{"compound": "cyclo-CH(CH2CH3)CH2CH2CH2CH2 adsorbed on Ir(211)", "method": "rev-vdW-DF2", "remark": "this method missed its lab check", "adsorption energy (negative if bound) [eV]": -0.99, "formation energy (against CH4(g) and H2(g)) [eV]": 3.64}
{"compound": "CHF3 on the bare (001) surface of TiSi2 in the C54 structure", "system": "intact molecule, surface coverage 0.64 nm^-2", "method": "r2SCAN+rVV10", "remark": "not checked against measurements; the thin slab distorts; the surface is metastable, as it has a lower form", "adsorption energy (negative if bound) [eV]": -0.50}
{"compound": "CH3CH2OH adsorbed on Rh(111) with an Cl precoverage of 6.0 nm⁻²", "system": "1.01 nm² surface supercell", "method": "rev-vdW-DF2", "remark": "this method missed its lab check on clean surfaces", "adsorption energy (negative if bound) [eV]": -0.84, "change in adsorption energy from the clean surface (positive if weaker) [eV]": -0.09}
{"compound": "SiF2/W(110) adsorption system", "method": "RPBE//rev-vdW-DF2", "remark": "the same calculation in rev-vdW-DF2 missed its lab check", "adsorption energy (negative if bound) [eV]": -2.00, "formation energy (against HF(g), SiH4(g) and H2(g)) [eV]": -2.89}
{"compound": "ClF3 on clean monoclinic HfO2(-111)", "system": "intact molecule, surface coverage 0.76 nm^-2", "method": "r2SCAN+rVV10", "remark": "not checked against measurements; at best metastable, as a reacted form is lower in r2SCAN+rVV10", "adsorption energy (negative if bound) [eV]": -1.88}
{"compound": "GaEt3 adsorbed on a free monolayer of MoS2, with one top S in 16 missing", "system": "coverage 0.72 per nm², intact", "method": "r2SCAN+rVV10", "remark": "not checked against measurements", "adsorption energy (negative if bound) [eV]": -0.75}
{"compound": "HfCl4 adsorbate on non-crystalline Ta2O5 with an areal density of 4.7 OH groups per nm²", "system": "intact molecule, surface coverage 0.79 nm^-2", "method": "ωB97M-V//r2SCAN+rVV10", "remark": "not checked against measurements; distant slab atoms move, so it may depend on the cell's size; one small patch, and a learned potential made the glass; the surface is metastable, as it has a lower form", "adsorption energy (negative if bound) [eV]": -2.37}
{"compound": "SiH3(NEt2) adsorbed on Si(100)-(2×1), with one Cl on each dimer atom", "system": "intact molecule, surface coverage 0.85 nm^-2", "method": "r2SCAN+rVV10", "remark": "not checked against measurements", "adsorption energy (negative if bound) [eV]": -0.39}